First-principles data

1. Ca2Ir2ZnAl3 (Cm): DFT (r2SCAN) absorptive part of the interband relative permittivity at 3 eV 9.4, absorptive part of the interband relative permittivity at 5 eV 4.3
2. tetragonal SnRhMg (P4/nmm): DFT (r2SCAN) intensity reflection coefficient at 450 nm 43 %, intensity reflection coefficient at 550 nm 53 %, intensity reflection coefficient at 633 nm 54 %, intensity reflection coefficient at 650 nm 54 %